First-principles data

- TiC (Fm-3m), dissolved Ge, chemical potentials bounded by the elemental phases or spontaneous vacancy formation, competing compounds not considered: PBEsol on r2SCAN geometries (remark: not checked against measurements) equilibrium activation energy of diffusion as an interstitial, from its most stable site (Ti-rich) 7.18 eV, equilibrium activation energy of diffusion as an interstitial, from its most stable site (C-rich) 6.51 eV
- NiSi2 (Fm-3m), dissolved Ru, chemical potentials bounded by the elemental phases or spontaneous vacancy formation, competing compounds not considered: RPBE on r2SCAN geometries (remark: not checked against measurements) equilibrium activation energy of diffusion as an interstitial, from its most stable site (Ni-rich) 4.11 eV, equilibrium activation energy of diffusion as an interstitial, from its most stable site (Si-rich) 5.05 eV
- Ta4N5 (I4/m), dissolved V, rich limits set by the pure elements or spontaneous vacancies, ignoring other compounds: PBEsol on r2SCAN geometries (remark: not checked against measurements) equilibrium activation energy of diffusion as an interstitial, from its most stable site (Ta-rich) 5.18 eV, equilibrium activation energy of diffusion as an interstitial, from its most stable site (N-rich) 7.64 eV
- RuSi (Pm-3m), dissolved Ta, rich limits set by the pure elements or spontaneous vacancies, ignoring other compounds: PBEsol on r2SCAN geometries (remark: not checked against measurements; this route is in doubt) equilibrium activation energy of diffusion as an interstitial, from its most stable site (Ru-rich) 9.46 eV, equilibrium activation energy of diffusion as an interstitial, from its most stable site (Si-rich) 9.28 eV
- Ti5Si3 (P6_3/mcm), dissolved Cd, chemical potentials bounded by the elemental phases or spontaneous vacancy formation, competing compounds not considered: optB86b-vdW on r2SCAN geometries (remark: not checked against measurements; this route is in doubt) equilibrium activation energy of diffusion as an interstitial, from its most stable site (Ti-rich) 2.66 eV, equilibrium activation energy of diffusion as an interstitial, from its most stable site (Si-rich) 2.86 eV
- Nb4N3 (I4/mmm), dissolved Cr, chemical potentials bounded by the elemental phases or spontaneous vacancy formation, competing compounds not considered: RPBE on r2SCAN geometries (remark: not checked against measurements) equilibrium activation energy of diffusion as an interstitial, from its most stable site (Nb-rich) 5.99 eV, equilibrium activation energy of diffusion as an interstitial, from its most stable site (N-rich) 7.36 eV
- Hf (P6_3/mmc), dissolved Si: optB86b-vdW on r2SCAN geometries (remark: the same calculation in r2SCAN missed its lab check) equilibrium activation energy of diffusion as an interstitial, from its most stable site 2.48 eV
- Ni3Si (Pm-3m), dissolved Nb, rich limits set by the pure elements or spontaneous vacancies, ignoring other compounds: r²SCAN (remark: not checked against measurements; a lower, disordered structure isn't counted; this route is in doubt) equilibrium activation energy of diffusion as an interstitial, from its most stable site (Ni-rich) 6.94 eV, equilibrium activation energy of diffusion as an interstitial, from its most stable site (Si-rich) 5.62 eV
- ZrN (Fm-3m), dissolved Pd, chemical potentials bounded by the elemental phases or spontaneous vacancy formation, competing compounds not considered: optB86b-vdW on r2SCAN geometries (remark: not checked against measurements) equilibrium activation energy of diffusion as an interstitial, from its most stable site (Zr-rich) 6.42 eV, equilibrium activation energy of diffusion as an interstitial, from its most stable site (N-rich) 7.55 eV
- TaN (P-6m2), dissolved Rh, rich limits set by the pure elements or spontaneous vacancies, ignoring other compounds: RPBE on r2SCAN geometries (remark: not checked against measurements) equilibrium activation energy of diffusion as an interstitial, from its most stable site (Ta-rich) 9.36 eV, equilibrium activation energy of diffusion as an interstitial, from its most stable site (N-rich) 11.25 eV
- VN (P-6m2), dissolved Ga, chemical potentials bounded by the elemental phases or spontaneous vacancy formation, competing compounds not considered: RPBE on r2SCAN geometries (remark: not checked against measurements) equilibrium activation energy of diffusion as an interstitial, from its most stable site (V-rich) 7.48 eV, equilibrium activation energy of diffusion as an interstitial, from its most stable site (N-rich) 9.43 eV
- Mo3Si (Pm-3n), dissolved Li, rich limits set by the pure elements or spontaneous vacancies, ignoring other compounds: optB86b-vdW on r2SCAN geometries (remark: not checked against measurements) equilibrium activation energy of diffusion as an interstitial, from its most stable site (Mo-rich) 4.71 eV, equilibrium activation energy of diffusion as an interstitial, from its most stable site (Si-rich) 4.73 eV